[r2SCAN-D4/SMD//B3LYP-D4 with 12 explicit outer waters] formation of neutral [Au(C3H2O4)(OH)(H2O)] plus H2O and H⁺ from the [Au(C3H3O4)(OH)(H2O)2]⁺ cation in water, ligand, in any protonation state: malonate (remark: the same calculation in ωB97M-V/SMD missed its lab check; the method's mean absolute error on like measurements is 2.6 log units): pKa at 25 °C = -0.4
[DD-r2SCAN] diamond cubic silicon [Fd-3m, no. 227], complex formed by a chromium interstitial and a substitutional indium atom (Cr(i)–In(Si)), μ_tot(q = +1) = 4 μB, μ_tot(q = 0) = 5 μB: transition level above valence band (+1/0) = 0.33 eV, transition level below conduction band (+1/0) = 0.82 eV
[DD-RSH-CAM] MgZnSe2 [P-4m2], As on Mg's site, an ordered alloy: distance from the As atom to its nearest neighbour, Se (charge +3) = 2.35 Å, displacement of the As atom from the lattice site (charge +3) = 0.01 Å, distance from the As atom to its nearest neighbour, Se (charge +2) = 2.46 Å, displacement of the As atom from the lattice site (charge +2) = 0.01 Å, distance from the As atom to its nearest neighbour, Se (charge 0) = 2.53 Å, displacement of the As atom from the lattice site (charge 0) = 0.68 Å
[HSE06 on r2SCAN geometries] amorphous In-Ga-Zn oxide (In:Ga:Zn = 1:3:6), Ga atom (with a share of the trapped electrons; neighbours O at 1.86, 1.87 and 1.96 Å; nearest metal Zn at 2.46 Å; 1.39 Å from the defect) at an O vacancy (charge 0; the missing O was bonded to 1 Ga and 3 Zn; nearest metals Ga at 1.4 Å, Zn at 1.7 Å, Zn at 1.8 Å, Zn at 2.5 Å and Zn at 3.5 Å) (remark: such values missed their lab check; a learned potential made the glass): quadrupole coupling C_Q of ⁷¹Ga = -19.1 MHz, field-gradient asymmetry η = 0.67
[ωB97M-V/C-PCM//B3LYP-D4] aqueous cleavage of the Si-O bond of Si(OH)3-OAl(OH)3⁻ (a cluster model of a silicate of Al) by water (helped by H3PO4), 3 extra explicit H2O, [etchant] = 1 M, associative alternative to the lowest pathway found (remark: this method missed its lab check; the metal has fewer neighbors than in many solids, so may react far more easily than its film; the metal may hold too few waters; forms with a further bridge, which can be much lower, were left out): Gibbs energy barrier at 25 °C (largest rise from the reactants or any minimum reached first) = 81.7 kJ/mol
[DFT (PBEsol)] polar orthorhombic HfO2 (space group Pca2_1) with 3.12% of the cations replaced by Ca and 3.12% by W, fully relaxed, single Hf30CaWO64 SQS (remark: not checked against measurements): mean optical permittivity = 5.20
[r2SCAN+rVV10] hydroxylated hexagonal La2O3(0001), with 10.0 OH per nm², reaction O-H* + HfCp(NMe2)3 → O-Hf(C5H5)(NMe2)2* + HNMe2 (first ligand exchange), 1.20 nm² cell (remark: not checked against measurements; includes a rearrangement of the surface): adsorption energy before reaction (negative if bound) = -1.45 eV
[r2SCAN with half a core hole] a-InGaZnO (In:Ga:Zn = 2:1:3), O atom (neighbours Ga at 1.91 Å (which has 4 O), Zn at 1.96 Å (4 O), Zn at 2.04 Å (4 O), Zn at 2.07 Å (4 O); 2.21 Å from the defect) at an O vacancy (charge +2; the missing O was bonded to 2 Ga and 2 Zn; nearest metals Ga at 2.1 Å, Zn at 2.2 Å, Zn at 2.4 Å, Ga at 2.4 Å and Zn at 3.2 Å), spectrum broadened by 1 eV, photon energies calibrated using the experimental ZnO peak (remark: not checked against measurements; a learned potential made the glass): peak cross-section of the O K-edge absorption (1st of 4 peaks) = 1.11 Mb, peak cross-section of the O K-edge absorption (2nd of 4 peaks) = 0.78 Mb, peak cross-section of the O K-edge absorption (3rd of 4 peaks) = 0.70 Mb, peak cross-section of the O K-edge absorption (4th of 4 peaks) = 0.68 Mb
[G0W0@ωB97X-D3(BJ)//ωB97X-D3(BJ)] gaseous SiF3(dmae), name: (2-dimethylaminoethoxy)trifluorosilane: binding energy of occupied level 7 (counted from the highest, with levels of like energy grouped) = 14.0 eV, binding energy of occupied level 8 (counted from the highest, with levels of like energy grouped) = 14.3 eV, binding energy of occupied level 9 (counted from the highest, with levels of like energy grouped) = 14.9 eV, binding energy of occupied level 10 (counted from the highest, with levels of like energy grouped) = 15.1 eV, binding energy of occupied level 11 (counted from the highest, with levels of like energy grouped) = 15.4 eV, binding energy of occupied level 12 (counted from the highest, with levels of like energy grouped) = 15.5 eV
[rev-vdW-DF2] SiH3N(CH3)2 adsorbed on Ru/Si-terminated CsCl-type RuSi(110) precovered with 6.2 CO per nm², lateral cell area: 0.97 nm² (remark: the surface itself rearranges; an adsorbed state may be short-lived): longest Si-H bond length within the adsorbate = 1.74 Å
[rev-vdW-DF2//r2SCAN+rVV10] 4H-SiC(000-1) slab whose top C atoms each carry one H, after adsorbing 12.2 O per nm², reaction 1/2 O2(g) → O(surface), A = 0.98 nm² per surface cell (remark: r2SCAN+rVV10 missed its lab check on metals; a rebuilt layer, which a real surface needn't reach; on the hexagonally stacked one of this polytype's two terraces): mean reaction energy (from zero up to this coverage) = -3.13 eV, mean reaction energy (from 6.1 per nm² up to this coverage) = -3.91 eV
[r2SCAN with HSE06 band edges] α-tellurium dioxide [P41212, no. 92], palladium interstitial (Pd(i)) (remark: a lower state may be missing; less sure for a partly filled d or f shell; an unsure finite-size correction; a charge may not be stable; the host's gap may be too narrow): transition level above valence band (+4/+3) = 0.51 eV, transition level below conduction band (+4/+3) = 3.66 eV, transition level above valence band (+3/+2) = 0.56 eV, transition level below conduction band (+3/+2) = 3.60 eV
[r2SCAN+rVV10] α-cristobalite SiO2(101) with 4.9 single silanols per nm², band of the C-C stretch of CH bonded to two C and Hf (mixed with the bend of CH bonded to two C and Hf; C-C stretch of CH3 bonded to C; the highest in wavenumber of 3 such; 2 modes per cell) at the reacting site after the step O-H* + Hf(MeCp)2Me(OMe) → O-Hf(MeCp)2(OMe)* + CH4, 1.6 nm² cell (remark: the product may have lower forms): mean length of the stretching bonds = 1.415 Å, Cartesian force constant between the bond's two atoms (along the bond) = 28.6 eV/Å², share of the named motion in the band = 44 %
[vdW-DF2] N2H4 on unpassivated, bare Ta(110), molecular adsorbate, areal density 0.81 nm⁻²: shortest bond from adsorbate N to surface Ta = 2.43 Å
[BEEF-vdW on rescaled rev-vdW-DF2 geometries] outward diffusion of O at the Mo/Si-terminated tetragonal MoSi2(110) surface, the most weakly bound atom of an adsorbed layer of 5.6 O atoms/nm² (3 per cell), with the others left on the surface, from its most stable site up to 2.15 Å deep to that on the surface (remark: not checked against measurements; metastable, as a structure with another adatom moved lies lower; a lower minimum on the inner side makes the barrier from there higher; the saddle leads to a state with another adatom moved; not the effective barrier, as the route passes a lower minimum that would trap the atom): energy of the saddle point relative to the starting site (without zero-point energy) = 0.18 eV
[rev-vdW-DF2] CH2N adsorbed on Sc/Si-terminated ScSi(010) (axes c < a < b): net Bader charge on the adsorbate = -0.80 e, work function change on adsorption (one adsorbate per 1.16 nm²) = -0.03 eV, highest harmonic wavenumber of the adsorbate = 2927 cm-1
[PBEsol on HSE06 geometries] monoclinic HfO2 [P21/c], Ca on Hf's site next to Nb on Hf's site, charge -2, spin 1/2, about C1 symmetry, nucleus: O with 1 Nb at 2.03 Å and 2 Hf at 2.06 to 2.11 Å, 2.03 Å from the atom with the most spin: isotropic ¹⁷O hyperfine coupling a = 3.53 MHz, axial ¹⁷O hyperfine coupling b (A∥ = a + 2b) = -3.53 MHz, net spin on the atom (in its Voronoi cell) = 0.037 electrons
[RPBE + Boltzmann transport] HfAu3 [Pmmn, no. 59], in the setting with a < b (remark: the same calculation in r2SCAN missed its lab check): phonon-limited resistivity at 295 K (along a) = 24.3 μΩ cm, phonon-limited resistivity at 295 K (along b) = 15.7 μΩ cm, phonon-limited resistivity at 295 K (along c) = 36.3 μΩ cm, phonon-limited resistivity at 295 K (averaged over directions) = 22.7 μΩ cm
[ωB97X-D3(BJ)] an intermediate of the gas-phase oxidative addition Ni(CO)3 + PH3 → NiH(PH2)(CO)3, singlet, with both the old and the new bonds: entropy at 298 K and 1 bar relative to the separated reactants = -123.6 J/(mol K), total Hirshfeld charge on the first reactant's atoms = -0.06 e
[ωB97M-V//ωB97X-D3(BJ)] the gas-phase abstraction Al(N(CH3)2)3 + F → Al(CH3NCH2)(N(CH3)2)2 + HF: reaction enthalpy at 298 K = -183.7 kJ/mol, Gibbs energy of reaction at 100 °C and 1 bar = -197.9 kJ/mol, Gibbs energy of reaction at 200 °C and 1 bar = -202.0 kJ/mol, Gibbs energy of reaction at 300 °C and 1 bar = -206.3 kJ/mol, Gibbs energy of reaction at 400 °C and 1 bar = -210.6 kJ/mol
[r2SCAN+rVV10] bare Rh(111), reaction Pt(MeCp)Me3 → Pt(MeCp)Me2* + Me* (dissociative adsorption), 0.99 nm² cell (remark: this method missed its lab check on barriers; a barrierless path may exist; a lower path may exist; r2SCAN+rVV10's magnetism here may be an artefact): activation barrier (from the adsorbed state) = 0.62 eV, transition-state energy (relative to the separated reactants) = -0.62 eV, reverse barrier = 0.25 eV, overall barrier (largest rise from any state to a later one) = 0.62 eV
[r2SCAN+rVV10 on r2SCAN geometries] initially clean W(110) surface with O at a coverage of 4.7 × 10¹⁴ cm⁻², recoil ejection of WO2 from the surface, kick along the outward normal to the group WO2 as a whole with ligands that it shared with its neighbours, which has 10 W-W and 4 O-W bonds to the surface and whose W lies 1.15 Å below the highest atom, 0.85 nm² cell at 0 K (remark: the same calculation in r2SCAN missed its lab check on differences between elements' cohesive energies): frozen-atom removal energy (to take neutral WO2 far away with every atom frozen) = 17.18 eV
[ωB97M(2) with measured sublimation enthalpies and rev-vdW-DF2's formation energy of the solid] reaction 5 Ti(CH3)Cl3(g) + 18 SiH3N(CH3)2(g) → Ti5Si3(s) + 18 CH3NCH2(g) + 15 SiH3Cl(g) + 11 H2(g) + 5 CH4(g) (remark: the same calculation in ωB97M-V missed its lab check): reaction enthalpy at 298 K = 19.52 eV
[optB88-vdW//rev-vdW-DF2] dissociation of adsorbed Si2H6 into adsorbed SiH3SiH2 and adsorbed H on Si-terminated MnP-type RhSi(011) (axes b < a < c) precovered with 12.6 Si atoms/nm², lateral cell area: 1.58 nm² (remark: the same calculation in rev-vdW-DF2 missed its lab check on clean surfaces' barriers; the search may have missed a lower arrangement of the layer): activation barrier from the adsorbed reactant = 0.40 eV, reverse activation barrier from the separately adsorbed products = 1.15 eV, energy of the transition state relative to the gas-phase reactant = -0.12 eV
[PBEsol on HSE06 geometries] monoclinic zirconia, complex formed by an oxygen interstitial and niobium substituting for zirconium (O(i)–Nb(Zr)), charge -2, spin 1/2, about C1 symmetry, nucleus: O with 1 Nb at 2.04 Å, 3 Zr at 2.14 to 2.85 Å and 1 O at 2.32 Å, 2.04 Å from the atom with the most spin: isotropic ¹⁷O hyperfine coupling a = 0.79 MHz, axial ¹⁷O hyperfine coupling b (A∥ = a + 2b) = -4.06 MHz, quadrupole coupling eQVzz/h of ¹⁷O = -1.82 MHz, net spin on the atom (in its Voronoi cell) = 0.027 electrons
[ωB97M-V//ωB97X-D3(BJ)] the gas-phase dissociation AsH2(NiPr2) → AsH(NiPr2) + H (remark: not checked against measurements): bond dissociation energy at 0 K = 2.75 eV
[harmonic transition-state theory on optB88-vdW//rev-vdW-DF2] CH3CH2I(a) → C2H5(a) + I(a) on the Ir(111) surface with a preadsorbed fluorine density of 11.6 atoms/nm², lateral cell area: 1.03 nm² (remark: the same calculation in rev-vdW-DF2 missed its lab check on clean surfaces' barriers; any barrier to entering the layer is left out): log10 of the reaction probability per collision from the gas (300 °C, if the layer doesn't block it) = 0.0
[r2SCAN+rVV10//rev-vdW-DF2] F-transfer step from adsorbed AlHF to the Pt(111) surface, AlHF* → AlH* + F* (remark: this method puts whole depositions too far uphill): reaction energy (each species adsorbed separately) = 1.33 eV
[r2SCAN meta-GGA] added Zr atom in a-Ir45Ta55, initial guess: largest voids, structure relaxed, mean across sites (remark: a learned potential made the glass): Bader charge of Zr (at rest) = 1.39 e, Bader volume of Zr (at rest) = 13.1 Å³, magnetic moment of Zr (at rest) = 0 μB, distance from Zr to its nearest atom (at rest) = 2.58 Å
[r2SCAN+rVV10] antipolar o-HfO2 (Pbca) with 3.12% of cation sites occupied by Mg and 6.25% by Ta, fully relaxed, single Hf29Ta2MgO64 SQS: volume per cation site = 32.66 Å³
[DFT (PBEsol)] Mo (molybdenum) [Im-3m, no. 229], Nb randomly substituted for Mo, defect-to-lattice-site ratio 12.0:100: shortest distance from Nb to the nearest Nb = 2.73 Å, shortest distance from Nb to the nearest Mo = 2.68 Å, shortest distance from Mo to the nearest Mo = 2.66 Å
[ωB97M-V with measured sublimation enthalpies] reaction Cu(acac)2(g) + 3 O3(g) → Cu(s) + 2 CH3C(O)CHO(g) + 2 CH2CO(g) + 3 O2(g) + H2O(g), acac: acetylacetonate (remark: this method missed its lab check): reaction enthalpy at 298 K = -7.59 eV